Simulation summary

w-AlN, V_{Al}-Zr_{Al}, charge +1, spin 3/2, about Cs symmetry, nucleus: Al with 4 N at 1.87 to 1.88 Å, 1.87 Å from the atom with the most spin, mean of 2 alike | PBEsol on HSE06 geometries (remark: the ground state is unsure; the sign means little, as η is near 1) | e²qQ/h of ²⁷Al -2.60 MHz
alpha-Al2O3 in R-3c, Tc on Al's site, charge +1, spin 3/2, about C3 symmetry, nucleus: Al with 6 O at 1.82 to 2.01 Å, 2.86 Å from the atom with the most spin, mean of 3 alike | hybrid DFT (HSE06) | e²qQ/h of ²⁷Al -2.59 MHz | η 0.26 | ∫(ρ↑ − ρ↓) dV over the atom's Voronoi cell 0.003 electrons | s-projected spin magnetization within the atom's PAW sphere 0.002 electrons